First-principles data

LuInV2O8 (I-4m2) / PET-MAD-S 1.6 (machine-learned potential) (remark: doubtful: the cell and its end members may not have kept one structure) / LuVO4–InVO4 mixing energy (I41/amd endmembers as reference) 7.995 meV atom⁻¹
In2Sc3N5 (C2/m) / PET-OMAD-S (machine-learned potential) / formation energy per atom -1.16 eV per atom
Cu3VO3Te (R3m) / LDA+U / Debye temperature derived from elastic moduli 241.4 K
Ni6In5Sn (R32), sheared by +1.5% between the [0001] and [1-100] axes / PET-OMAD-S (machine-learned potential) / strain energy per atom 0.704 meV atom⁻¹ / shear stress 0.877 GPa
WMoRu5Ag (Amm2) / DFT-PBEsol / electrical resistivity at 300 K 28.9 micro-ohm cm
CdZn3Se3Te (Pmm2), +1.2% uniaxial deformation along [010] / Stillinger-Weber (force field) / volume 25.5 Å3/atom
α-WSnO4, +1.5% (001) biaxial strain / DFT-HSE06 / minimum optical phonon frequency ω_min at the Γ point (imaginary modes negative) -43.29 cm-1
Sr2ZnO3 (Immm) / DFT-HSE06 / calculated energy band gap 2.40 eV
CuAu-ordered GaAlN2 (P-4m2) / HSE06@PBE / calculated energy band gap 4.18 eV
orthorhombic KCN (Pmmn) / DFT (LDA) / calculated energy band gap 4.70 eV
Ca3Sc4O9 (R-3) / M06-SX / calculated smallest valence-to-conduction band gap at the same k-point 5.567 eV
Ti8Mo2CoNi (I4/mmm) / DFT-PBEsol / electronic DOS in a window of about ±0.4 eV centered on the Fermi energy 1.370 states/eV per atom
CuPt-ordered GaAlAs2 (R3m) / HLE16 / calculated smallest valence-to-conduction band gap at the same k-point 1.228 eV
CsLi2As (R-3m) / DFT-PBEsol / electron band mass 0.20 mₑ
CsLiHfF6 (P312) / DFT-PBEsol / Debye temperature derived from elastic moduli 193.8 K
Cu2ZnSiS4 (Pmn21), +0.75% uniaxial deformation along [001] / AM05 / strain energy per atom 0.482 meV atom⁻¹ / uniaxial stress σ (positive in tension) 1.049 GPa